Crystal & Case & Method & Remark & Coating-induced work function change [eV] \\
\hline
clean Rh(111) single-crystal surface & ordered monolayer of the phosphonic acid C6H7O3P (R-PO(OH)2 → RPO3H* + ½ H2, R = phenyl), 2-molecule cell, 4.6 molecules/nm² & optB88-vdW on rev-vdW-DF2 geometries & this kind of calculation missed its lab check; such changes were mostly too negative; noisy by about 0.05 eV & -2.34 \\